First-principles data

Task: estimate the GGA-PBEsol result for Hf4Co2NiPt (space group Pm) (1 + 1 superlattice).
Answer: electronic density of states near the Fermi level (within about 0.4 eV) 0.718 states/eV per atom

Task: estimate the r²SCAN result for tetragonal FeCoNi2 (space group P4/mmm).
Answer: electronic density of states near the Fermi level (within about 0.4 eV) 0.583 states/eV per atom, spin polarization ratio near the Fermi energy -55.55 % and max. atomic spin moment ms 3.009 Bohr magnetons

Q: What does DFT-LDA give for tetragonal SrFeCoP2 (space group I-4m2)?
A: The electronic density of states near the Fermi level (within about 0.4 eV) is 0.534 states/eV per atom.

Task: estimate the GGA-PBEsol result for orthorhombic Mo2IrPt5 (space group Amm2).
Answer: electronic density of states near the Fermi level (within about 0.4 eV) 0.916 states/eV per atom

Task: estimate the GGA-PBEsol result for rhombohedral SrNiAu2 (space group R3m) (remark: doubtful: the average over energy may be far from the value at the Fermi level itself, and can even change the other way).
Answer: electronic density of states near the Fermi level (within about 0.4 eV) 0.597 states/eV per atom

Task: estimate the r²SCAN result for tetragonal V2MnAl (space group P4_2/mmc).
Answer: electronic density of states near the Fermi level (within about 0.4 eV) 0.748 states/eV per atom

Q: What does DFT-LDA give for tetragonal NbGeO4 (space group P-42_1m) (2 + 2 superlattice)?
A: The electronic density of states near the Fermi level (within about 0.4 eV) is 0.308 states/eV per atom.

Task: estimate the vdW-DF result for hexagonal barium disilicide (space group P6/mmm).
Answer: electronic density of states near the Fermi level (within about 0.4 eV) 0.575 states/eV per atom, elastic modulus C11 44.14 GPa, elastic modulus C12 48.04 GPa, elastic modulus C13 25.72 GPa, elastic modulus C33 84.78 GPa and elastic modulus C44 35.00 GPa

Q: What does r²SCAN give for orthorhombic Mo2FeCoIr4 (space group Pmmm) (1 + 1 superlattice)?
A: The electronic density of states near the Fermi level (within about 0.4 eV) is 0.801 states/eV per atom.

Q: What does DFT-LDA give for orthorhombic W2IrRh (space group Pmma) (1 + 1 superlattice)?
A: The electronic density of states near the Fermi level (within about 0.4 eV) is 0.700 states/eV per atom.

Q: What does HSE give for monoclinic Hf8VMo (space group P2_1/m) (2 + 2 superlattice)?
A: The electronic density of states near the Fermi level (within about 0.4 eV) is 0.649 states/eV per atom, the spin polarization ratio near the Fermi energy is -4.42 % and the max. atomic spin moment ms is 2.367 Bohr magnetons.

Task: estimate the GGA-PBEsol result for monoclinic BaLiAgGa (space group P2_1/m) (2 + 2 superlattice).
Answer: electronic density of states near the Fermi level (within about 0.4 eV) 0.603 states/eV per atom